Computed values

PdCuZn2 (P4/mmm), point defect In_{Pd}, site fraction 1/8 by r2SCAN meta-GGA → density of states within about 0.4 eV of the Fermi energy 0.286 states/eV per atom
Cr2AlC (R-3m), (11-20) surface, 4.2 Å film by r2SCAN meta-GGA → average nearest-neighbour interatomic distance 2.115 Å, distance between the top and bottom atomic planes of the slab 2.887 Å, shortest interatomic contact 1.928 Å
In6Ga2Bi (C2/m), (010) facet, 9.4 Å slab by r2SCAN meta-GGA → computed E_gap 0.0 eV
Li8TaO6 (R-3) by HSE06 hybrid DFT → density of states within about 0.4 eV of the Fermi energy 0.268 states/eV per atom